First-principles data

formula, space group, theory, volume [Å³ per atom]
PbZn₄Sn₃O₁₂, No. 1, r2SCAN+rVV10, 11.4
Pt4AuSi, I4/mcm, r²SCAN, 15.3
ThNI, R-3m, r2SCAN+rVV10, 26.3
AsPSe3, P21/c, r2SCAN+rVV10, 25.7